[r²SCAN+U] Rb2Np3O8(TeO3)2 in P-1, no. 2: largest magnetic moment from the spin density integrated over an atomic sphere = 0.84 μ_B